First-principles data

zinc-blende Al0.67Sc0.33N co-doped with 8.33% Ca on the cation sublattice and 8.33% O on the anion sublattice, zero stress, one Al28Sc16Ca4N44O4 special quasirandom structure (SQS)
functional: LDA
remark: not checked against measurements
a-axis length: 4.553 Å

amorphous InGaZnO4 (cooled at 270 K/ps), O atom (bonded to 1 Ga and 2 Zn; 3.92 Å from the defect) at interstitial H (charge -1; as H on metal; nearest metals Ga at 1.6 Å, Ga at 2.0 Å, In at 2.6 Å, Zn at 3.5 Å and Zn at 3.5 Å)
functional: LAK on r²SCAN geometries
remark: such values missed their lab check; a learned potential made the glass; usually not the lowest form at this charge
nuclear quadrupole coupling constant C_Q of ¹⁷O: 4.47 MHz

Σ = 13 (431)[-111] symmetrical tilt boundary in CsCl-type IrAl
functional: r²SCAN
r_max of interstitial sites (site centre to nearest nucleus): 2.07 Å

atomic O adsorbed on Rh(111) precovered with 7.6 O per nm², 1.57 nm² cell
functional: optB88-vdW//rev-vdW-DF2
remark: the same calculation in rev-vdW-DF2 missed its lab check on clean surfaces; the search may have missed a lower arrangement of the layer
reaction energy of formation from gaseous H2O and gaseous H2: 1.02 eV

an isolated pair of neutral Li and Zr atoms, lowest electronic state found, relative to the separate atoms
functional: scalar-relativistic LDA
remark: not checked against measurements
pair interaction energy at an interatomic distance of 0.1 Å: 8289.4 eV
pair interaction energy at an interatomic distance of 0.125 Å: 5732.8 eV
pair interaction energy at an interatomic distance of 0.15 Å: 4147.0 eV
pair interaction energy at an interatomic distance of 0.2 Å: 2403.7 eV
pair interaction energy at an interatomic distance of 0.25 Å: 1550.4 eV
pair interaction energy at an interatomic distance of 0.3 Å: 1072.3 eV

the aqueous half-reaction [V(OH)(H2O)5]²⁺ + e⁻ ⇌ [V(OH)(H2O)5]⁺
functional: ωB97M-V/SMD//B3LYP-D4 with 12 explicit outer waters
remark: the method's mean absolute error on like measurements is 0.19 V
standard electrode potential vs SHE: -0.47 V

α-quartz GeO2 in P3121, F on O's site next to a vacancy of Ge, in its lowest form at each charge
functional: DD-r²SCAN
remark: its two charges lie on unlike sites or axes; not checked against measurements
(0/-) defect level above the top of the valence band: 4.49 eV
pressure coefficient of the (0/-1) transition level relative to the valence band maximum: -21 meV/GPa
∂(E_CBM − ε(0/-1))/∂P: 68 meV/GPa

monoclinic ZrO2(-111), hydroxylated (4.5 bridging OH per nm²), MoO2Cl2 adsorbed on a full inhibitor layer of aniline (bound by aniline + OH* → C6H6N* + H2O; 2.3 per nm²), 1.33 nm² surface unit cell
functional: transition-state theory on rev-vdW-DF2//r²SCAN+rVV10
remark: not checked against measurements; with estimated vibrations
molecular desorption activation energy from the local Arrhenius slope at 400 °C: 1.76 eV
log10 of the rate constant for non-dissociative desorption in s⁻¹ at 250 °C: 1.7
log10 of the rate constant for non-dissociative desorption in s⁻¹ at 400 °C: 5.5
log10 of the rate constant for non-dissociative desorption in s⁻¹ at 550 °C: 7.9

the reaction AlI* → Al* + I* on Al/Ni-terminated NiAl(110) precovered with 3.2 I per nm², 0.94 nm² cell
functional: rev-vdW-DF2
remark: this method puts whole depositions too far uphill
reaction energy E_rxn, non-interacting separate adsorbates: 0.56 eV

gaseous HfF⁻, triplet, anion of: hafnium monofluoride
functional: ωB97X-D3(BJ)
remark: more diffuse functions might bind the anion more; the ion is at best metastable
Hf–F separation: 1.934 Å

rutile TiO2 with 2 Sc for Ti and 1 O vacancy in 8 formula units, lowest arrangement found, (110) film clamped to the lattice of SnO2, space group Cm, the ideal rutile cell's axes a ≤ b
functional: PBEsol on r²SCAN+rVV10 geometries
remark: not checked against measurements; for one orientation of the dopants
average titanium Born charge along a: 5.21 e
mean Born charge of titanium in the b direction: 5.21 e
average Born effective charge of Ti along the c axis: 6.09 e
average scandium Born charge along a: 4.33 e
mean Born charge of scandium in the b direction: 4.31 e
average Born effective charge of Sc along the c axis: 4.77 e

CH3CCHC(CH3)O(ads) → CH3CCHCCH3(ads) + O(ads) on CoSi(100) with mixed Co/Si termination
functional: harmonic transition-state theory on r²SCAN+rVV10//rev-vdW-DF2
remark: the same calculation in rev-vdW-DF2 missed its lab check on barriers; the energy of spin polarization is rev-vdW-DF2's; the slab's lower magnetic state isn't used
log10 of the forward rate constant in s⁻¹ at 200 °C: 6.9
log10 of the forward rate constant in s⁻¹ at 300 °C: 8.0
log10 of the forward rate constant in s⁻¹ at 400 °C: 8.8
log10 kb (s⁻¹ per site, unit coverages) at 300 °C: 7.6

ScAl3 in #221, Na on the Sc site, element-rich limits at μi = μi(pure element) or where a vacancy formation energy reaches zero, other compounds neglected
functional: optB86b-vdW on r²SCAN geometries
remark: not checked against measurements
heat of solution of bulk sodium at the Al-rich limit: 0.56 eV
heat of solution of bulk sodium at the Sc-rich limit: 2.48 eV

AlN in P63mc, In on Al's site at the inversion domain boundary of the type IDB* on (10-10), charge 0
functional: PBEsol on r²SCAN geometries
remark: not checked against measurements
E_seg at the site nearest the fault plane, negative for binding: 0.072 eV
ΔE_seg (most favorable site near the fault, negative = segregation favored): -0.003 eV

gaseous InCl2(OMe)
functional: PBE0-D3(BJ)
dipole moment μ: 1.38 D
HOMO eigenvalue: -8.24 eV
calculated H-L gap: 5.68 eV
ZPVE: 113.8 kJ/mol
standard-state entropy at 298 K: 389 J/(mol K)
harmonic frequency of the strongest IR band: 1099 cm-1

a-In–Ga–Zn–O with cation ratio In:Ga:Zn = 2:1:1, In atom (bonded to 6 O; 3.91 Å from the defect) at interstitial H (charge -1; as a hydroxyl; nearest metals Ga at 2.4 Å, Ga at 2.7 Å, In at 2.7 Å, Ga at 2.8 Å and Ga at 3.1 Å)
functional: LAK on r²SCAN geometries
remark: such values missed their lab check, which had only other elements; a learned potential made the glass; the structure isn't a minimum in HSE06; it may ionize in a larger cell; metals trap two of the electrons, and in HSE06 such forms are almost never as stable as charge +1
¹¹⁵In NQCC (C_Q): -157 MHz

one Ru atom on a substrate-free 1T-SnS2 single layer with an isolated S vacancy in the upper atomic plane of S
functional: r²SCAN+rVV10
remark: this method missed its lab check
E_ads at the most favorable site, referenced to the isolated atom, positive for binding: 6.75 eV
ETS (through-sheet penetration, free atom = 0): -3.71 eV
energy at the most stable site relative to bulk Ru: -0.07 eV
formation energy of the pass-through transition state, referenced to bulk Ru: 2.96 eV
energy change from an adatom on the pristine sheet to the most stable site: -2.03 eV
energy change from an adatom on the pristine sheet to the transition state for crossing the sheet: 1.01 eV

the reaction CH2* + O* → CH* + OH* on Ir(211)
functional: optB88-vdW//rev-vdW-DF2
remark: the same calculation in rev-vdW-DF2 missed its lab check
Ea relative to separately adsorbed reactants: 1.72 eV

gaseous NiI2⁻, doublet, anion of: nickel diiodide
functional: ωB97X-D3(BJ)
Ni–I distance (center to ligand): 2.445 Å
∠I–Ni–I: 180 deg

a-SiO2 (4.1 OH/nm²), reaction MoOF4 → MoOF3* + F* at a full inhibitor layer of bis(dimethylamino)dimethylsilane (bound by SiMe2(NMe2)2 + H* → SiC4H12N* + C2H7N; 2.1 per nm²), less one molecule per cell,, 1.45 nm² surface unit cell
functional: optB88-vdW//r²SCAN+rVV10
remark: not checked against measurements; one patch of a glass that a learned potential made; the reference layer relaxed to a lower form; the slab has a lower form
apparent activation energy relative to the separated reactants: 0.89 eV
ΔE‡ shift of the TS level by the inhibitor (inhibited − uninhibited, best site on each): 1.12 eV
adsorbed-product state energy with respect to the isolated reactants: -0.92 eV

MoBr4* on Br-precovered Mo(110), 5.3 Br nm⁻², 1.12 nm² surface supercell
functional: rev-vdW-DF2
remark: this method missed its lab check on clean surfaces; it may split as it lands; an adsorbed state may be short-lived
change in adsorption energy relative to the clean surface (positive = weaker binding): 2.84 eV

cubic SrTiO3 in Pm-3m, interstitial Zn
functional: r²SCAN with HSE06 band edges
remark: a further charge may be stable; a lower state may be missing
highest stable defect charge state: 2 e
minimum stable charge q_min: 0.00 e

Cu2O(100) with 5.6 bridging OH per nm² (a model of copper's native oxide), MoF6 adsorbed, 1.43 nm² cell
functional: transition-state theory on optB88-vdW//r²SCAN+rVV10
remark: not checked against measurements; a structure isn't fully relaxed; an electron probably moves on adsorption; the adsorbed molecule is an ion
molecular desorption activation energy from the local Arrhenius slope at 250 °C: 1.28 eV
log10 of the rate constant for non-dissociative desorption in s⁻¹ at 150 °C: -0.4
log10 of the rate constant for non-dissociative desorption in s⁻¹ at 250 °C: 2.6
log10 of the rate constant for non-dissociative desorption in s⁻¹ at 350 °C: 4.5
log10 of the rate constant for non-dissociative desorption in s⁻¹ at 450 °C: 5.9

amorphous In-Ga-Zn oxide (In:Ga:Zn = 10:1:1), H on metal at an O vacancy holding two H (charge 0)
functional: LAK on r²SCAN geometries
remark: such values missed their lab check, which had only other elements; a learned potential made the glass
unsigned quadrupolar coupling C_Q of the ²H nucleus, average of 8 sites: 0.053 MHz
min abs(C_Q) for ²H over 8 sites: 0.029 MHz
magnitude of the ²H NQCC C_Q, highest of 8 sites: 0.077 MHz
1σ scatter of absolute ²H C_Q values over 8 sites: 0.017 MHz

H atom elimination from SiHFI upon gas-phase electron capture to leave the SiFI⁻ anion
functional: ωB97M-V//ωB97X-D3(BJ)
remark: not checked against measurements
thermochemical threshold at 0 K: 0.72 eV

BaAl2 in Fd-3m, r2SCAN structure
functional: r²SCAN+SOC
ρ₀λ product (constant mean free path approximation): 15.0 ×10⁻¹⁶ Ω m²

isolated B⁰–Na⁰ atom pair, positive sign corresponds to δ+ on Na, lowest electronic state obtained
functional: scalar-relativistic r²SCAN
electric dipole moment μ(r = 0.6 Å): -0.99 D
electric dipole moment μ(r = 0.7 Å): 5.19 D
electric dipole moment μ(r = 0.8 Å): 5.50 D
electric dipole moment μ(r = 0.9 Å): 5.61 D
electric dipole moment μ(r = 1 Å): 5.67 D
electric dipole moment μ(r = 1.1 Å): 5.71 D

the gas-phase abstraction SiBr4 + CH3 → SiBr3 + CH3Br
functional: ωB97M-V//ωB97X-D3(BJ)
remark: this method missed its lab check on activation energies
enthalpic barrier at 298 K from infinitely separated reactants along the doublet reaction path: 88.5 kJ/mol

gas-phase dissociative electron attachment e⁻ + TaF4(OiPr) → TaF3(OiPr) + F⁻
functional: r²SCAN-D4//ωB97X-D3(BJ)
remark: not checked against measurements
thermochemical threshold at 0 K: 2.85 eV

H-covered Si(001)-2×1, with one P atom just under the site, reaction PH3(g) + H* → PH2* + H2(g) (exchange with a surface group; the two bonds swap partners) at a surface Si atom, 2.36 nm² cell
functional: transition-state theory on RPBE//r²SCAN+rVV10
remark: not checked against measurements
log10 of the number of barrier crossings per second per free site from the gas at 1 Torr, 400 °C: -11.0
log10 of the number of barrier crossings per second per free site from the gas at 1 Torr, 600 °C: -7.6
log10 of the number of barrier crossings per second per free site from the gas at 1 Torr, 800 °C: -5.4
log10 of the number of barrier crossings per second per free site from the gas at 1 Torr, 1000 °C: -3.8

decomposition of adsorbed Ta(NH2)F3 to adsorbed Ta(NH)F3 and adsorbed H on the nitrogen-terminated (10-11) face of ε-TaN
functional: harmonic transition-state theory on RPBE//rev-vdW-DF2
log10 of the forward rate constant in s⁻¹ at 200 °C: 0.1
log10 of the forward rate constant in s⁻¹ at 300 °C: 2.4
log10 of the forward rate constant in s⁻¹ at 400 °C: 4.0
log10 kb (s⁻¹ per site, unit coverages) at 300 °C: -8.5

sinoite (Si2ON2), Cr interstitial defect
functional: DD-RSH-CAM
remark: a lower state may be missing; this method missed its lab check on levels
no-phonon line energy for electron trapping by the defect in charge state +2: 4.84 eV
Franck-Condon shift dFC for capture of an electron by a center of charge +2: 1.54 eV
avg. phonon energy (e⁻ capture at q = +2): 67 meV
S (Huang–Rhys, lower bound) for e⁻ capture at q = +2: 22.9
classical barrier height Eb for radiationless electron capture at defect charge +2: 1.77 eV
Eem (radiative e⁻ capture, initial charge +2): 3.30 eV